Computed values

| compound | space group | case | functional | mean NN distance [Å] | height difference between the highest and lowest nuclei in the film [Å] | minimum distance between any two atoms [Å] |
|---|---|---|---|---|---|---|
| Mg$_4$Y$_3$Cu$_2$ intermetallic | C2/m, No. 12 | (001)-oriented surface, 7.6 Å thick | r²SCAN | 2.838 | 5.450 | 2.672 |
| BaNiAuP (barium nickel gold phosphide) | P4/nmm, No. 129 | (100)-oriented surface, 3.9 Å thick | r²SCAN | 2.550 | 2.674 | 2.143 |